{"compound": "Mn2Se3", "space_group": "R-3", "method": "DFT (PBEsol)", "volumetric mass density [g/cc]": 6.541, "average distance from each atom to its closest neighbor [Å]": 2.440, "a-axis lattice constant [Å]": 6.106, "unit cell dimension c [Å]": 16.36, "average nearest-neighbor distance at the 4-coordinate Se site [Å]": 2.441}
{"compound": "Ti4CoCu8Al3", "space_group": "P4/mmm", "method": "PET-OMat-S (machine-learned potential)", "remark": "without LO-TO splitting", "maximum zone-center phonon frequency (no LO-TO splitting) [cm^-1]": 277}
{"compound": "F4Ir", "space_group": "Fdd2", "system": "7.5 GPa", "method": "DFT-LDA", "remark": "doubtful: the smearing may have much effect on the result", "largest local spin magnetic moment μ_spin [μB]": 0.678}
{"compound": "Nb5Ta2", "space_group": "I4/mmm", "system": "-2% equibiaxial strain in (001)", "method": "r2SCAN meta-GGA", "a-axis lattice constant [Å]": 3.235, "unit cell dimension c [Å]": 23.66, "volumetric mass density [g/cc]": 11.09, "average distance from each atom to its closest neighbor [Å]": 2.838, "distance from niobium to the closest atom in its first coordination shell [Å]": 2.833, "first-shell Nb bond distance (max.) [Å]": 2.846}
{"compound": "Mn5Ru", "space_group": "Amm2", "method": "SevenNet-0 (machine-learned potential)", "remark": "without LO-TO splitting", "maximum zone-center phonon frequency (no LO-TO splitting) [cm^-1]": 304}
{"compound": "Sr2ZnPBi", "space_group": "P21/m", "method": "DFT-LDA", "volume per atom [Å³ per atom]": 28.9}
{"compound": "pyrochlore O7Ru2Y2", "system": "[001] axis strained uniaxially by -1.5%", "method": "mTASK", "magnetization M [μ_B/atom]": 0.36}
{"compound": "CdO3Pb", "space_group": "R-3", "method": "DFT-LDA", "computed energy band gap [eV]": 0.00}
{"compound": "L21 CuNi2Sn", "system": "[110] axis strained uniaxially by +2%", "method": "optB88-vdW", "near-Fermi-level density of states (DOS, window half-width ≈ 0.2 eV) [states/eV per atom]": 0.590, "average vF [10⁵ m/s]": 5.727, "E_strained − E_unstrained [meV per atom]": 0.863, "uniaxial normal stress (compression negative) [GPa]": 0.720}
{"compound": "TaRe2Se4Te2", "space_group": "P3m1", "method": "r²SCAN+D3(BJ)", "near-Fermi-level density of states (DOS, window half-width ≈ 0.2 eV) [states/eV per atom]": 0.786}
{"compound": "IrBiSe", "space_group": "P213", "system": "-0.8% uniaxial strain along [111]", "method": "GLLB-SC", "orientationally averaged effective hole mass (harmonic average) [m_e]": 0.303}
{"compound": "BiO6Sr3", "space_group": "R-3", "system": "[0001] axis strained uniaxially by +1%", "method": "DFT (PBEsol)", "remark": "doubtful: the average over energy may be far from the value at the Fermi level itself, and can even change the other way", "near-Fermi-level density of states (DOS, window half-width ≈ 0.2 eV) [states/eV per atom]": 1.114}
{"compound": "Co2MoNiSi5", "space_group": "Cm", "method": "MACE-MPA-0 (machine-learned potential)", "bulk modulus [GPa]": 177}
{"compound": "Fe2Ni3Pd3", "space_group": "Pm", "system": "+0.75% equibiaxial strain in (001)", "method": "AM05", "computed energy band gap [eV]": 0.00}
{"compound": "Ag2Sc3Si4", "space_group": "C2/m", "system": "at the lattice parameters of Sc3Cu2Si4", "method": "r2SCAN meta-GGA", "average distance from each atom to its closest neighbor [Å]": 2.453, "average nearest-neighbor distance at the 3-coordinate Ag site [Å]": 2.378}
{"compound": "Al2CuIr2Ti", "space_group": "P4mm", "method": "DFT (PBEsol)", "volumetric mass density [g/cc]": 10.93, "average distance from each atom to its closest neighbor [Å]": 2.584, "a-axis lattice constant [Å]": 2.954, "unit cell dimension c [Å]": 19.13, "average nearest-neighbor distance at the 14-coordinate Ti site [Å]": 2.884}